First-principles data

bare (001) surface of monoclinic HfO2, O atom (bonded to N, and to 2 Hf of the surface) of intact adsorbed N2O, coverage = 0.95/nm2 | PBEsol ΔSCF on r²SCAN+rVV10 geometries (remark: not checked against measurements; the surface is metastable, as it has a lower form) | O 1s BE shift (reference: O attached to N in N2O vapor) -3.65 eV